First-principles data

CH₃CH₂CH₂C* → CH₃CH₂CHC* + H* on Si-terminated TiSi(210) (b < c < a) by harmonic transition-state theory on optB88-vdW//rev-vdW-DF2 (remark: the same calculation in rev-vdW-DF2 missed its lab check on barriers) → log₁₀ of the forward rate constant kf (s⁻¹) at 200 °C 7.9, log₁₀ of the forward rate constant kf (s⁻¹) at 300 °C 8.8, log₁₀ of the forward rate constant kf (s⁻¹) at 400 °C 9.5, log10 kb (s⁻¹ per site, unit coverages) at 300 °C 9.8
first transition state for HF-assisted hydrolysis of the Si–O bond in Si(OSiH₃)F₂-OSiH₃ (SiO₂ cluster model) in aqueous solution, 3 further explicit waters, etchant at 1 mol/L, associative path; at this point: Si-O forms by B3LYP-D4/C-PCM → Si(central)–O(leaving) bond length 1.613 Å, abs(ν_imag) 156 cm-1, incipient Si–O bond length 2.304 Å, angle between the incoming and leaving groups at the reaction center 83 deg
amorphous SiO2 with 4.1 OH per nm², band of the O-H stretch of OH bonded to Hf and Si (one mode per cell) at the reacting site before the step O-H* + (O)2HfCl2* → (O)3HfCl* + HCl (earlier: HfCl4 binds at O-H and loses Cl as HCl, then the grafted group loses Cl as HCl to another O-H), 1.5 nm² cell by rev-vdW-DF2 (remark: such values missed their lab check in r2SCAN+rVV10; one small patch, and a learned potential made the glass) → ν̃_harm 3505 cm-1
Si_Al substitutional defect at the 180° DW on (21-30) in wz-AlN, an IDB* with a kink every 2½ cells, whose step moves those kinks, at +4% biaxial strain across the polar axis, charge +1, one defect per 83 Å² of wall by LDA on r2SCAN+rVV10 geometries (remark: not checked against measurements; uncorrected for its images' field, which can attract the wall) → defect–wall interaction energy, with attraction counted as positive 0.067 eV, absolute energy difference between the two domains 0.001 eV
a 5-layer stack of InSe in AbbA BccB CaaC AbbA BccB stacking, sites lettered from the bottom, anions in capitals by rev-vdW-DF2 (remark: not checked against measurements) → lattice parameter fixed to that of the isolated monolayer 4.035 Å, areal binding energy per interlayer interface 15.87 meV/Å², electrostatic potential of the top vacuum region relative to the bottom one -21.8 mV, out-of-plane 2D polarization (positive upward) -0.193 pC/m
bare Pt(111), one impact of a neutral 4 eV Xe atom, incident at 45° from the normal, on a line that passes 0.44 Å from Pt at the top and 1.89 Å from Pt at the top, slab at 0 K by r2SCAN molecular dynamics (remark: one trajectory, not a mean) → maximum depth d_max of Xe below the topmost host atom (negative above it) -2.01 Å, shortest distance reached between the projectile and any platinum atom 2.41 Å, energy of the most energetic Pt recoil in the target 0.34 eV
reaction AlH2(Cp)* → AlH2* + (Cp)* on Al/Ni-terminated NiAl(110) by RPBE//rev-vdW-DF2 (remark: this method puts whole depositions too far uphill) → reaction energy at infinite separation of the adsorbed species 0.86 eV
TaN (space group P-6m2), Fᵢ diffusion by r2SCAN+rVV10 on rescaled r2SCAN geometries (remark: not checked against measurements; a lower path may have been missed) → Em (3D diffusion, without ZPE) 4.92 eV, migration energy Em for three-dimensional diffusion including r2SCAN ZPE 4.88 eV